Computed values

* Fm-3m LiF (100) covered by Pm-3m YZn (100): r²SCAN+rVV10 shortest distance across 2.51 Å, interface dipole 0.905 eV
* DyScP2 (dysprosium scandium phosphide) (R-3m): r²SCAN density 5.39 g/cm³, energy above competing phases 17 meV/atom, states at Fermi level 0.09 per eV per atom
* P4/nmm ZrS(001) on R-3c Ti2O3(0001): r²SCAN+rVV10 shortest distance across 2.44 Å
* P42/nmc ZrO2 (001)/Cmc21 Si2N2O (110): r²SCAN+rVV10 with HSE06 band edges valence offset (film less substrate) -1.49 eV, conduction offset (film less substrate) -2.45 eV
* Fm-3m KBr(100) on Fm-3m SrSe(100): r²SCAN+rVV10 with HSE06 band edges valence offset (film less substrate) -1.96 eV, conduction offset (film less substrate) 0.621 eV
* Ni (001) on a SnO2-terminated BaSnO3 (001) substrate: r²SCAN+rVV10 (remark: this method failed a lab check: a work of adhesion's change between two substrates) work of separation 2.26 J/m², work of adhesion (at most twice the metal's surface energy) 2.26 J/m², contact angle 103 degrees
* P42/mnm MgF2 (100)/P4/nmm NdOBr (001): r²SCAN+rVV10 with HSE06 band edges (remark: 4f levels left out) valence offset (film less substrate) -3.93 eV, conduction offset (film less substrate) 0.203 eV
* Pnma LaScO3(100) on F-43m SiGe(110): r²SCAN+rVV10 work of separation 1.88 J/m², shortest distance across 1.70 Å, interface dipole -2.02 eV
* Ta8CoSi3 (tantalum cobalt silicide) (P4/mcc): r²SCAN shear modulus 135 GPa, Young's modulus 338 GPa
* Fm-3m Ir (111) on a P3221 SiO2 (10-11) substrate, lattice match 3: r²SCAN+rVV10 with HSE06 band edges (remark: this method failed a lab check: a barrier's change between two metals on one substrate) electron barrier 4.07 eV, hole barrier 3.79 eV
* Fm-3m Au (100) on an I-4 ZnGa2Se4 (001) substrate: r²SCAN+rVV10 with HSE06 band edges (remark: this method failed a lab check: a barrier's change between two metals on one substrate) electron barrier 1.49 eV, hole barrier 0.934 eV
* Fm-3m Ir(100) on Fm-3m NaBr(100): r²SCAN+rVV10 shortest distance across 2.81 Å, interface dipole 2.22 eV